Calculations on a neutral S vacancy (next to 4 Mg and 2 Zn) in Mg3ZnS4 [Cmmm] (32-atom cell, from the pure elements) with DFT (PBE) (remark: doubtful: it includes the strain energy of another functional's geometry) yield a defect formation enthalpy ΔH$_f$ of 3.13 eV.